First-principles data

crystal	symmetry	system	theory	remark	result
gaseous SiH3(OiPr)⁺	-	doublet, cation of: isopropoxysilane	ωB97X-D3(BJ)	-	ZPVE 3.307 eV
zinc-blende Si0.5Ge0.5	F-43m, No. 216	F interstitial, an ordered alloy, charge 0, spin 1/2, about Cs symmetry, nucleus: Si with 4 Ge at 2.38 to 2.40 Å, 5.51 Å from the atom with the most spin	DD-PBE0 on HSE06 geometries	this charge is never the stable one	net unpaired spin inside the atomic Voronoi polyhedron 0.024 electrons
Ru self-diffusion along the (21-31) twin boundary in hcp Ru	-	-	RPBE	the same calculation in r2SCAN missed its lab check	Ru vacancy migration energy along [-12-1-3] 0.99 eV; migration barrier of the Ru vacancy (in the plane, perpendicular to [-12-1-3]) 0.99 eV; Ru self-interstitial migration energy along [-12-1-3] 0.54 eV; migration barrier of the Ru self-interstitial (in the plane, perpendicular to [-12-1-3]) 0.54 eV
GaN (gallium nitride)	-	substitutional Bi on the Ga site, charge-neutral	HSE	-	interatomic separation r(Bi-N) for the 3 N atoms closest to Bi 2.23 Å; harmonic bismuth–nitrogen stretch constant for the 3 closest nitrogen atoms 9.7 eV/Å²; distance between Bi and its 4th closest N neighbour 2.34 Å; k_stretch(Bi–N) for the 4th nearest N 5.6 eV/Å²
body-centered cubic vanadium	-	-	RPBE + Boltzmann transport	the mean free path is too short for Boltzmann transport to be reliable	electron mean free path at 295 K, ρλ/ρ_ph 1.40 nm; current-weighted electron mean free path at 295 K 1.60 nm
a-SiN:H ([H] = 20 at.%, cell composition Si44N62H26)	-	reaction Si-N + CH3OH → Si-OCH3 + H-N of one molecule with one Si-N bond, at one 1.74 Å bond picked as typical, with the attacked Si bonded to 1 H and 3 N, and the leaving N to 3 Si at angles of 111° and 126° to the bond, in the product	r2SCAN+rVV10	the glass is a bond-switching model; the attacked bond doesn't fully break	Si(attacked)–N(leaving) distance 1.90 Å; distance of the molecule's oxygen atom from the attacked silicon atom 1.84 Å; distance between the O of the molecule and the transferred H 1.87 Å; interatomic distance between the departing N and the migrating H 1.03 Å
V_O near the a-HfO2/a-InGaZnO4 interface	-	4.0 Å from interface 1 in a-InGaZnO4, coordinated by 3 Ga	HISS	one site in one model; one charge is only metastable; the glass itself may hold the carrier; includes a wider rearrangement of the stack; not converged with the cell's size; a lower structure may be missing; the same calculation in HSE06 missed its lab check	(+2/+1) charge transition level above the VBM of amorphous InGaZnO4 4.27 eV
Co2MoB4	Immm, No. 71	crystal structure from r²SCAN, cell edges a, b, c in order of increasing length	PBEsol + Boltzmann transport with a constant mean free path	the same calculation in r2SCAN missed its lab check; a component's sign depends on the scattering that is assumed	ordinary Hall coefficient for B ∥ a and ω_cτ ≪ 1 at 295 K (R_H < 0 for electrons) -1.15 ×10⁻¹⁰ m³/C; ordinary Hall coefficient R_0 at 295 K in a weak field parallel to b (negative for electron-like carriers) -1.85 ×10⁻¹⁰ m³/C; ordinary Hall coefficient R_0 in the low-field limit (T = 295 K, H ∥ c, negative for electrons) -1.09 ×10⁻¹⁰ m³/C; orientation-averaged normal Hall coefficient at 295 K (low field, negative for n-type conduction) -1.36 ×10⁻¹⁰ m³/C
Si (silicon)	-	O substitutional, ground-state structure at each charge state q	HSE	-	lowest diagonal component of the elastic dipole tensor in its principal axes, for charge state +1 and a Fermi level at the valence band edge (positive if it swells the crystal) -11.5 eV; middle of the three eigenvalues of the elastic dipole P, charge state q = +1, Fermi level pinned at the VBM, P > 0 for expansion -0.3 eV; largest principal elastic dipole component, q = +1, Fermi level referenced to and set at the VBM (positive sign for lattice dilation) 3.5 eV
(0001) surface of GaN, hydrogen-terminated away from the reaction site	-	reaction NH3(g) + CH3* → NH2* + CH4(g) (exchange with a surface group; the molecule's H atom bonds to the surface group's C atom, and the rest of the molecule stays on the surface) at a surface B atom next to Ga, θ(H) = 3/4, H adsorbed on a neighbouring Ga atom, in-plane cell area 1.05 nm²	r2SCAN+rVV10	not checked against measurements	energy barrier measured from the adsorbed state 1.95 eV; E_TS relative to separated reactants 0.01 eV; reverse barrier height with respect to the products in their adsorbed state 1.17 eV
Zr2Si (dizirconium silicide)	I4/mcm, No. 140	Zr_Si-V_Si pair	RPBE + transition-state theory with r2SCAN vibrations	the same calculation in r2SCAN missed its lab check on diffusion in compounds	log10 of the defect diffusion coefficient along the c axis in cm²/s at 300 °C -18.8
amorphous TiO2 with 4.1 OH per 100 Å² of surface	-	reaction O-H* + HfCl4 → O-HfCl3* + HCl at a full inhibitor layer of 3-hexyne (bound by hexyne + H* → C6H11*; 2.7 per nm²), 1.46 nm² slab cell, gas phase at 10 Pa	transition-state theory on rev-vdW-DF2//r2SCAN+rVV10	not checked against measurements; one patch of a glass that a learned potential made; the rate leaves out the wait in a deeper state, so may be far too fast; the separated products may be too high; with estimated vibrations	E_A (Arrhenius) for volatile product desorption at 250 °C 0.44 eV; lg(k_des/s⁻¹) for gaseous product desorption, T = 250 °C 11.6